cubic perovskite LaGaO3 by DFT (r2SCAN) => net magnetic moment 0.00 μB per atom
tetragonal Zn4BeS5 (No. 119) by r²SCAN+rVV10 => density 3.90 g/cm³, energy above competing phases 20 meV/atom, cohesive energy 3.59 eV/atom
monoclinic Pb2V3O9 (No. 9) by r²SCAN+U => calculated least direct gap 1.52 eV, calculated band gap with spin-orbit coupling 1.51 eV
AuIn5Te8 (P-42m) by r²SCAN+rVV10 => volume 34.7 Å³ per atom
monoclinic HgN3(110) (No. 14) by r²SCAN+rVV10 => surface energy 0.27 J/m²
TaMnPd6 (P4/mmm) by DFT (r2SCAN) => volume 15.1 Å³ per atom
Sc2S3-type Lu2Se3 by DFT (r2SCAN) => net magnetic moment 0.00 μB per atom
orthorhombic Fe2NiB(031) (No. 62) by DFT (r2SCAN) => surface energy 2.49 J/m²
monoclinic Ba(VO)2(PO4)2 (No. 9) by r²SCAN+U (remark: the magnetic order is undecided) => largest atomic moment 0.73 μB, magnetisation 0.00 T, lead of parallel spins over the best other order -1 meV per magnetic atom
tetragonal TiTaN (No. 129) by DFT (r2SCAN) => density 10.63 g/cm³, energy above competing phases 59 meV/atom, cohesive energy 7.03 eV/atom, states at Fermi level 0.40 per eV per atom
monoclinic Pd6B(001) (No. 15) by RPBE => work function 4.83 eV
orthorhombic AgCuVO4(010) (No. 62), on: anion by r²SCAN+U => adsorption energy of CH3 on an anion 0.17 eV
orthorhombic Mg2NbN3(001) (No. 63) by r²SCAN+rVV10 => ionization potential 5.01 eV
tetragonal Ga2MoO6 (No. 136) by r²SCAN+U+rVV10 => density 5.97 g/cm³, energy above competing phases 46 meV/atom
Ca3Mg2Fe(CO3)6 (P-1) by r²SCAN+U => net magnetic moment 0.00 μB per atom
monoclinic Na2ZrS3 (No. 12) by DD-r²SCANH with spin-orbit coupling => calculated band gap 3.16 eV